* Ge(100)-p(2×2) (clean, buckled dimers), band of the antisymmetric C-H stretch of CH3 bonded to C (7 modes per cell) at the reacting site after the step Hf(NEtMe)4 → Hf(NEtMe)3* + NEtMe*, cell area 1.3 nm²: r2SCAN+rVV10 (remark: the product may have lower forms) ω_harm (intensity-weighted mean) 3094 cm⁻¹, anharmonic frequency (Morse estimate) 2965 cm⁻¹, harmonic freq. (deuterated, H → D) 2291 cm⁻¹
* Zn-site-doped InGaZnO4 (R3m, Sc/(Sc + Zn) = 6.25 at.%, N_Sc = 7.7×10²⁰ cm⁻³), gallium and zinc occupying different crystal layers, neutral dopant superlattice, r2SCAN cell parameters of the undoped host, SOC excluded: TASK on r2SCAN geometries (remark: not checked against measurements) Fermi energy measured from the bottom of the conduction band for rigid filling of the undoped host bands with as many electrons 0.918 eV, g(EF) of the undoped host in the rigid-band model at equal electron concentration 1.5e+21 per eV per cm³